{"formula": "AgCuZnSiTeSe₃", "sg": "P1, No. 1", "xc": "r²SCAN+D4", "formation energy [eV atom⁻¹]": -0.4}
{"formula": "Nb4CN3", "sg": "P-3m1", "xc": "DFT-HSE06", "remark": "doubtful: it includes the strain energy of another functional's geometry", "formation energy [eV atom⁻¹]": -1.1}
{"formula": "K₂HfTeO₆", "sg": "Fm3̄m, No. 225", "xc": "DFT-PBEsol", "formation energy [eV atom⁻¹]": -2.2}
{"formula": "ZrTi2SSe5", "sg": "Cm", "xc": "r²SCAN+rVV10", "formation energy [eV atom⁻¹]": -1.4}
{"formula": "ZnIn₃PTeSe₃", "sg": "P1, No. 1", "xc": "BEEF-vdW", "formation energy [eV atom⁻¹]": -0.5}
{"formula": "In2VAsO8", "sg": "Amm2", "xc": "DFT-PBEsol", "formation energy [eV atom⁻¹]": -1.8}
{"formula": "Ti₅In₃", "sg": "Cmmm, No. 65", "xc": "DFT-HSE06", "formation energy [eV atom⁻¹]": -0.1}
{"formula": "InGa₂", "sg": "I4/mmm, No. 139", "xc": "r²SCAN+SOC", "formation energy [eV atom⁻¹]": 0.1}
{"formula": "Pd5Ni", "sg": "P4/mmm", "xc": "SevenNet-0 (machine-learned potential)", "formation energy [eV atom⁻¹]": 0.0}
{"formula": "YInSe₂", "sg": "R3m, No. 160", "xc": "SevenNet-l3i5 (machine-learned potential)", "formation energy [eV atom⁻¹]": -1.3}
{"formula": "Na₂AgAs", "sg": "Cmcm, No. 63", "xc": "DFT-r2SCAN", "formation energy [eV atom⁻¹]": -0.5}
{"formula": "ZnPb₃Sn₂Te₆", "sg": "C2/m, No. 12", "xc": "DFT-PBEsol", "formation energy [eV atom⁻¹]": -0.3}
{"formula": "AsSeI", "sg": "P3m1, No. 156", "xc": "HSE06+D3(BJ)", "remark": "doubtful: it includes the strain energy of another functional's geometry", "formation energy [eV atom⁻¹]": -0.3}
{"formula": "RbYSeTe", "sg": "R3m, No. 160", "xc": "MS2", "formation energy [eV atom⁻¹]": -1.7}
{"formula": "AgTi₄", "sg": "I4/mmm, No. 139", "xc": "vdW-DF-cx", "formation energy [eV atom⁻¹]": 0.0}
{"formula": "BeCdGeO₄", "sg": "I4̄, No. 82", "xc": "DFT-HSE06", "formation energy [eV atom⁻¹]": -1.9}
{"formula": "Al₂In", "sg": "Pmmn, No. 59", "xc": "DFT (LDA)", "formation energy [eV atom⁻¹]": 0.1}
{"formula": "ordered MgSi₀.₅Ge₀.₅O₃", "sg": "C2/m, No. 12", "xc": "DFT-PBEsol", "formation energy [eV atom⁻¹]": -2.4}
{"formula": "Zr₂AgGa", "sg": "P4/mmm, No. 123", "xc": "OFR2", "formation energy [eV atom⁻¹]": -0.3}
{"formula": "ZnCd2O3", "sg": "Cc", "xc": "MACE-MPA-0+D3(BJ) (machine-learned potential)", "formation energy [eV atom⁻¹]": -1.3}
{"formula": "PtNi₂Si₂", "sg": "P4/mbm, No. 127", "xc": "WC", "remark": "doubtful: it includes the strain energy of another functional's geometry", "formation energy [eV atom⁻¹]": -0.5}
{"formula": "Ni4InSn7", "sg": "Amm2", "xc": "r²SCAN+rVV10", "formation energy [eV atom⁻¹]": -0.1}
{"formula": "SrLaLiSSe₂", "sg": "Cmcm, No. 63", "xc": "r²SCAN+D3(BJ)-ATM", "formation energy [eV atom⁻¹]": -2.2}
{"formula": "YTaN₂O", "sg": "Pmc2₁, No. 26", "xc": "AM05", "formation energy [eV atom⁻¹]": -2.1}